Calculated properties

PBEsol on r2SCAN+rVV10 geometries gives a free-standing wurtzite (P6_3mc) AlN(0001) slab with 2 cation layers (2×2 periodicity, ion pairs adsorbed at 3 per 33 Å², OH⁻ on the positive side and H⁺ on the negative side) (remark: not checked against measurements; it may have no barrier to the lower form; sensitive to the arrangement of H; only metastable) an electron potential energy in vacuum outside the positive polar surface minus that outside the negative one of 2.09 eV.
LAK on r2SCAN geometries predicts that an O atom (bonded to 3 In and 1 Zn at 2.10 to 2.23 Å) in a-InGaZnO (In:Ga:Zn = 4:1:1) (melt-quench model no. 5, without defects) (remark: such values missed their lab check; a learned potential made the glass) has a ¹⁷O quadrupolar coupling constant C_Q of -2.65 MHz.